cubic strontium titanium trioxide, Y_Sr / r2SCAN with HSE06 band edges (remark: a further charge may be stable; this method missed its lab check) / maximum stable charge state: 1 e / lower end of the stable charge-state range: 0.00 e
an isolated pair of neutral Na and Ti atoms, lowest electronic state found, relative to the separate atoms / scalar-relativistic MP2 (remark: not checked against measurements) / pair interaction energy at an interatomic distance of 0.4 Å: 1071.6 eV / pair interaction energy at an interatomic distance of 0.45 Å: 764.4 eV / pair interaction energy at an interatomic distance of 0.5 Å: 554.2 eV / pair interaction energy at an interatomic distance of 0.6 Å: 311.0 eV / pair interaction energy at an interatomic distance of 0.7 Å: 190.6 eV / pair interaction energy at an interatomic distance of 0.8 Å: 125.9 eV
gaseous Mn(O2CH)2, name: bis(formato)manganese / binary-encounter-Bethe (BEB) theory on Hartree-Fock orbitals with an ωB97M-V threshold (remark: not checked against measurements; Hartree-Fock's electronic state may differ from DFT's) / total electron ionization (EI) cross-section maximum: 11.7 Å² / electron ionization (EI) cross-section peak energy: 101 eV
4H-carborundum (space group P63mc, no. 186), B_Si–C_i center, 4H polytype, charge 0, spin 1/2, on the hexagonal site of Si, about Cs symmetry, nucleus: C with 1 B at 1.46 Å and 2 C at 1.52 Å, part of the defect and with the most spin / HSE06 / smallest-magnitude principal value of the ¹³C hyperfine tensor: 22.9 MHz / middle principal component of the carbon-13 HFC tensor (ordered by magnitude): 25.0 MHz / ¹³C hyperfine tensor eigenvalue with the largest absolute value: 207 MHz / core spin-polarisation contribution to the ¹³C Fermi contact term: -72.2 MHz